Ga1 N6 Sc5 (P-6m2) by GGA-PBEsol → mean atomic volume 13 Å³/atom
Ba2TiSnO6 (Fm-3m), -0.8% biaxial strain in the (001) plane by GGA-PBEsol → mean atomic volume 13 Å³/atom
Nb1 S8 V1 W2 (Pmm2), -1.6% biaxial strain in the (010) plane by PBE+D3(BJ) → mean atomic volume 17 Å³/atom
Hf1 O6 Si1 Sr2 (Fm-3m) by GGA-PBEsol → mean atomic volume 12 Å³/atom